{"formula": "HBr-adsorbed GaAs(110) (surface density 6.7 HBr nm⁻², no preadsorbed species)", "case": "removal of one surface atom as AsBr3(g), 1.35 nm² cell", "xc": "HSE06//r2SCAN+rVV10", "remark": "not checked against measurements; a rebuilt layer, which a real surface needn't reach; an upper bound", "energy required for removal at the least strongly held site found, any ligands being taken from the surface [eV]": 3.54}
{"formula": "gaseous Pt(CH3)(OH)(CO)2", "xc": "ωB97X-D3(BJ)", "magnitude of the dipole moment [D]": 2.02}
{"formula": "gaseous Sc(NH2)(OiPr)2", "case": "name: amidodiisopropoxoscandium", "xc": "ωB97M-V without VV10//ωB97X-D3(BJ)", "remark": "not checked against measurements", "static isotropic electronic polarizability α_iso [Å^3]": 19.4}
{"formula": "Mg diffusion within the Σ5 symmetric tilt grain boundary with (210) boundary plane and [001] tilt axis in fcc Ir", "xc": "DFT (PBEsol)", "remark": "the same calculation in r2SCAN missed its lab check", "energy of Mg in the substitutional position above its ground-state configuration there [eV]": 0.00, "relative stability of the Mg_Ir–V_Ir pair (energy above the most stable Mg state there) [eV]": 0.77, "Mg interstitial(cy) energy relative to the Mg ground-state configuration there [eV]": 1.79}